r2SCAN meta-GGA run on amorphous In-Ga-Zn oxide (In:Ga:Zn = 1:1:4), O atom (bonded to 4 Zn at 1.93 to 1.98 Å), defect-free, quenched sample 2 (remark: such values missed their lab check; a learned potential made the glass) finished: quadrupole coupling C_Q of ¹⁷O = -2.29 MHz, field-gradient asymmetry η = 0.70
RPBE//rev-vdW-DF2 run on Ti(C5H5)Cl3(ad) + AlH(CH3)2(ad) → Ti(C5H5)Cl2(ad) + AlH(CH3)2Cl(ad) on γ-TiAl(110) (Al-terminated) (remark: this method puts whole depositions too far uphill; may include the slab's own magnetism; a bond is so stretched that an adsorbate may be little more than its pieces) finished: reaction energy (each species adsorbed separately) = -0.41 eV
rev-vdW-DF2 run on Zn(C2H5)(acac)/Ni(111) adsorption system, acac: acetylacetonate (remark: this method missed its lab check on binding energies; some starts fell apart, so it may be short-lived) finished: harmonic free energy of adsorption at 10 Pa (200 °C) = -0.48 eV, harmonic free energy of adsorption at 10 Pa (300 °C) = -0.17 eV, harmonic free energy of adsorption at 10 Pa (400 °C) = 0.14 eV
r2SCAN meta-GGA run on amorphous InGaZnO_x (In/Ga/Zn molar ratio 10/1/1), O atom (bonded to 4 In; 3.87 Å from the defect) at an O vacancy holding two H (charge +2; as one H on metal and a hydroxyl; the missing O was bonded to 3 In and 1 Zn; nearest metals In at 1.9 Å, In at 2.3 Å, Zn at 2.6 Å, In at 2.8 Å and In at 3.4 Å) (remark: not checked against measurements; a learned potential made the glass; without the cell's charged background, about 0.2 eV higher per unit of positive charge; with the core hole its sign may differ) finished: initial-state O 1s binding-energy shift (relative to its element's mean in the defect-free film) = 0.28 eV, initial-state O 1s binding-energy shift (relative to the same atom without the defect) = 0.23 eV
HSE06//r2SCAN+rVV10 run on Si(111) terminated with 1 ML H (one per top Si atom) and loaded with 5.2 HF/nm², 1.15 nm² surface cell (remark: a rebuilt layer, which a real surface needn't reach; r2SCAN+rVV10 missed its lab check on level shifts) finished: highest occupied level of the slab (relative to vacuum) = -6.08 eV, lowest unoccupied level of the slab (relative to vacuum) = -4.21 eV
r2SCAN+rVV10 run on wurtzite CdS, substitutional Sn impurity at the S site (remark: this charge state isn't settled) finished: distance from the Sn atom to its nearest neighbour, S (charge +4) = 2.64 Å, displacement of the Sn atom from the lattice site (charge +4) = 1.76 Å, distance from the Sn atom to its nearest neighbour, S (charge +2) = 2.53 Å, displacement of the Sn atom from the lattice site (charge +2) = 2.13 Å
PBE0-D3(BJ)/SMD//B3LYP-D4 run on aqueous cleavage of the Si-N bond of Si(OH)3-NHSiH3 (a cluster model of silicon nitride) by HO2⁻ (keeping its O-O bond), extra explicit waters: 3, etchant: 1 M, mechanism: associative (remark: this method missed its lab check; ωB97M-V's Si-N barriers are far below those from measured etch rates) finished: Gibbs energy barrier at 25 °C (largest rise from the reactants or any minimum reached first) = 52.5 kJ/mol, log10 of the Eyring rate per bond in s⁻¹ (25 °C, 1 mol/L of etchant) = 3.6
r2SCAN + T-matrix and Boltzmann transport run on wurtzite AlN (space group P63mc), O in an interstitial position, orientation-averaged, 1E20 defects/cm3, defect charge +1 e, 1 unpaired e⁻, free-carrier scattering not included (remark: this method missed its lab check on dopants that give free carriers; the defect's scattering is probably a little low; leaves out scattering by the defect's spin or reorientation) finished: lattice thermal conductivity at 200 K = 298 W/(m K), lattice thermal conductivity at 400 K = 138 W/(m K), lattice thermal conductivity at 600 K = 93.2 W/(m K)
transition-state theory on rev-vdW-DF2//r2SCAN+rVV10 (no better than guessing on published processes) run on clean Mo(110) vs. hydroxylated m-ZrO2(-111) with 4.5 bridging OH/nm², initial uptake of MoO2Cl2 after the inhibitor acetylacetone (enol) (100 Pa; a layer with a one-molecule gap in each cell wherever it stays), 10 Pa precursor partial pressure (remark: this method missed its lab check on sticking probabilities; first steps on ideal surfaces, not a film's selectivity; this approach missed its lab check on selectivity; uptake on Mo(110) may be too high; uptake on ZrO2 is rough) finished: log10 of the uptake rate on Mo(110) over that on ZrO2 (250 °C) = 0.0, log10 of the uptake rate on Mo(110) over that on ZrO2 (400 °C) = 0.0
ωB97M-V//ωB97X-D3(BJ) run on gaseous SiF3O, name: trifluorosiloxy radical (remark: not checked against measurements) finished: vertical ionization energy = 13.66 eV, vertical electron affinity = 3.63 eV, adiabatic electron affinity = 4.40 eV, anion vertical detachment energy = 5.14 eV
DFT (PBEsol) run on Lu-Pd-Ga compound LuPdGa2 (space group Cmcm), r2SCAN-optimized geometry with lattice parameters a < c < b finished: mean Fermi velocity = 6.39 ×10⁵ m/s
r2SCAN+rVV10 run on amorphous HfO2 with 6.7 OH per nm², reaction O-H* + Hf(OtBu)4 → O-Hf(OtBu)3* + tBuOH (Hf(OtBu)4 = tetrakis(tert-butoxo)hafnium) at a full inhibitor layer of trimethoxy(propyl)silane (bound by Si(nPr)(OMe)3 + H* → SiC5H13O2* + CH4O; 2.5 per nm²), less one molecule per cell,, 1.19 nm² cell (remark: not checked against measurements; from a constrained structure, not a true saddle; one patch of a glass that a learned potential made; the top may be a constrained point on the way into the layer) finished: transition-state energy (relative to the separated reactants) = -0.01 eV, shift of the transition-state energy by the inhibitor (inhibited less uninhibited surface, each at its best site) = 2.07 eV
ωB97M-V with measured sublimation enthalpies and rev-vdW-DF2's formation energy of the solid run on reaction NbH3Cp2(g) + 8 SiH3Cl(g) → NbSi2(s) + 2 cyclo[CH(SiH3)CHCHCHCH](g) + 4 SiCl2(g) + 21/2 H2(g) (remark: this method missed its lab check) finished: reaction enthalpy at 298 K = 4.28 eV
RPBE on r2SCAN geometries run on Rh at an Zr site in a-Cu50Zr50, site average (remark: not checked against measurements; a learned potential made the glass; only 1 site gave a value) finished: substitution energy (against bulk Rh and bulk Zr) = -0.51 eV
r2SCAN meta-GGA run on wurtzite GaN (space group P63mc), Li on Ga's site, charge 0, Cs but nearly C3v symmetry, local vibrational mode: the 5th highest of 5, in a phonon gap finished: share of the mode's kinetic energy (on the defect's Li) = 0.54, share of the mode's kinetic energy (on an N 1.99 Å from the defect's Li) = 0.13, share of the mode's kinetic energy (on an N 1.95 Å from the defect's Li) = 0.03, share of the mode's kinetic energy (on an N 2.10 Å from the defect's Li) = 0.02, angle of the motion from the c axis (for the defect's Li) = 79 degrees
transition-state theory on r2SCAN+rVV10 run on bare (110) face of copper, reaction [C4H9S]* + Hf(NMe2)4 → NMe2* + [C4H9S]Hf(NMe2)3 (Hf(NMe2)4 = tetrakis(dimethylamido)hafnium) at a full inhibitor layer of butanethiol (bound by BuSH → C4H9S* + ½ H2; 5.6 per nm²), surface cell area 1.08 nm², p = 10 Pa (remark: not checked against measurements; a structure isn't fully relaxed; a surface atom is drawn up, over an unknown barrier; an inhibitor lifts off the surface, over an unknown barrier; from a constrained structure, not a true saddle; includes a rearrangement of the surface; the final products' energy is unknown; the top may be a constrained point on the way into the layer; with estimated vibrations) finished: log10 of the net rate per site in s⁻¹, ignoring competing reactions (150 °C) = -31.4, log10 of the net rate per site in s⁻¹, ignoring competing reactions (250 °C) = -26.4, log10 of the net rate per site in s⁻¹, ignoring competing reactions (350 °C) = -23.0